First-principles data

[DFT-HSE06] monoclinic CdGa4P4Se [Cm]: volume = 22 Å³/atom
[MN15] trigonal ordered Sc0.25In0.25Al0.5N [P3m1], neutral indium-on-scandium antisite defect (site 2 of 2), cell size N_atoms = 48: calculated widest gap near the Fermi level = 3.573 eV, calculated gap between filled and empty levels = 3.573 eV
[r2SCAN+rVV10] Mo2S2SeTe [C2/m], sheet, 1 layer (remark: doubtful): hole mass (harmonic mean over directions) = 0.643 m_e
[DFT-r2SCAN] CaZnSn [F-43m], neutral Ca-on-Sn antisite, 24-atom cell, from the pure elements: formation energy = 2.7 eV
[DFT-HSE06] tetragonal Ca5PdAu4 [P4/mmm], (110)-oriented surface, 5.0-Å-thick slab (remark: doubtful: it includes the strain energy of another functional's geometry): surface energy = 0.6 J/m2
[DFT-r2SCAN] orthorhombic Ta3Ru4Cu [Pmmm], neutral ruthenium monovacancy (next to 6 Ru and 8 Ta), cell size N_atoms = 32: density of states within about 0.4 eV of the Fermi level = 0.380 states/eV per atom
[sX-LDA] monoclinic SrSnGeO5 [C2/c], indium incorporated on the germanium sublattice, 1 of 4 replaced: calculated widest gap near the Fermi level = 1.828 eV, calculated gap between filled and empty levels = 1.073 eV, net spin moment of the cell = 1 μB, largest spin moment on one atom = 0.472 μB
[DFT-HSE06] In2Ga4P5Sb [Cm], neutral In vacancy (next to 4 P), 36-atom cell: calculated gap between filled and empty levels = 0.000 eV